When substitutional Ge on the Al site (site 2 of 3) in In₃Al₃P₅Sb (P3m1, No. 156) (1 of 12 replaced) is calculated with HSE06 (remark: doubtful: it includes the strain energy of another functional's geometry), the substitution energy is 1.98 eV.
We ran rVV10 on substitutional S on the Se site (3-fold site) in BiSb₅Se₂Te₇ (P3m1, No. 156) (1 of 6 replaced) and found that its substitution energy is -0.06 eV.
We ran PBEsol on substitutional Al on the Ag site in φ-AgIn₂ (I4/mcm, No. 140) (1 of 8 replaced) and found that its substitution energy is 0.26 eV.
When Ru substituting for Co (site 1 of 3) in La2Co5B4 (Fmmm) (1 in 15) is calculated with PET-OMat-S (machine-learned potential), the substitution energy is -0.32 eV.